DFT results

- hexagonal ZnCo₃B₂ [No. 191]: r2SCAN net magnetization 0.00 μ_B/atom
- monoclinic CsPd$_2$As$_2$ [C2/m]: r2SCAN net magnetization 0.00 μ_B/atom
- monoclinic Hf$_2$Zr$_2$TiC$_4$N [C2/m]: r2SCAN net magnetization 0.00 μ_B/atom
- hexagonal Zr$_{36}$Ga$_{18}$N$_{19}$ [P$\bar{6}$m2]: r2SCAN net magnetization 0.00 μ_B/atom
- hexagonal Tc$_6$Ni$_3$Pd$_5$ [P$\bar{6}$]: r2SCAN net magnetization 0.00 μ_B/atom
- NaHg2GaTe4 [I-42m]: r2SCAN+rVV10 net magnetization 0.00 μ_B/atom
- Ta3Ru8Sn5 [Cm]: r2SCAN net magnetization 0.00 μ_B/atom
- rhombohedral Ni$_6$Ta$_2$Mo$_2$O$_{17}$ [R32]: r2SCAN+U+rVV10 net magnetization 0.00 μ_B/atom
- Ag15BiAl16Te8S24 [P1]: r2SCANh net magnetization 0.00 μ_B/atom
- orthorhombic KW$_2$O$_6$ [Cmmm]: r2SCAN net magnetization 0.00 μ_B/atom
- CaTi4Sn3O12 [P21/m]: r2SCAN net magnetization 0.00 μ_B/atom
- triclinic Rh$_5$Bi$_8$ [P$\bar{1}$]: r2SCAN net magnetization 0.00 μ_B/atom